rev-vdW-DF2 run on bare Rh(111) surface, ordered monolayer of the amine C8H19N (R-NH2 → RNH2*, R = octyl), molecular coverage 4.6 nm⁻², 2 per periodic cell (remark: not checked against measurements) finished: reaction energy per molecule (from the uncoated surface and the gas, negative if favourable) = -1.59 eV, reaction energy per area (from the uncoated surface and the gas, negative if favourable) = -7.3 eV/nm², work function of the uncoated surface = 5.46 eV